cubic NiIn<sub>4</sub> in No. 221 was studied in PET-OMat-S (machine-learned potential), where its modulus of rigidity (Hill average) equals 16.39 GPa, its Young's modulus E in the Hill approximation equals 44.24 GPa, its c<sub>11</sub> equals 103.2 GPa, its c<sub>12</sub> equals 21.89 GPa, its c<sub>44</sub> equals 7.96 GPa and its Poisson's ratio (Voigt–Reuss–Hill average) equals 0.349.
Sc4Ga5Si3 in Cm was studied in PET-OMAD-S (machine-learned potential), where its Θ<sub>D</sub> (elastic) equals 349.0 K.
orthorhombic La<sub>3</sub>PS<sub>2</sub> in No. 71 (at the lattice parameters of Y<sub>3</sub>PS<sub>2</sub>) was studied in GGA-PBEsol, where its density of electronic states g(E) within roughly 0.2 eV on either side of the Fermi level equals 0.362 states/eV per atom.
Within GGA-PBEsol, MgHg3S2Te2 in Amm2 is found to have a modulus of rigidity (Hill average) of 12.33 GPa, a Young's modulus E in the Hill approximation of 34.05 GPa, a Poisson's ratio (Voigt–Reuss–Hill average) of 0.381, a polycrystalline longitudinal sound velocity of 3.084 km/s, a v<sub>t</sub> (polycrystal) of 1.354 km/s and a Θ<sub>D</sub> (elastic) of 147.9 K.
Within r2SCAN+SOC, Si7Ge9 in P3m1 is found to have a mean atomic volume of 21.5 Å³ per atom.
cubic BeHg<sub>3</sub>Te<sub>4</sub> in No. 215 was studied in GGA-PBEsol, where its min. optical phonon freq. at Γ (imag. as negative) equals 18.47 cm-1.
Er2BiN2 in I4/mmm (on the lattice of Er2BiO2) was studied in GGA-PBEsol, where its avg. NN distance r<sub>NN</sub> equals 2.453 Å and its ⟨d<sub>NN</sub>⟩ (N site, 4-fold coordination) equals 2.168 Å.
monoclinic Rb<sub>2</sub>H<sub>2</sub>Te in No. 15 was studied in DD-RSH-CAM, where its calculated lowest direct bandgap equals 5.163 eV.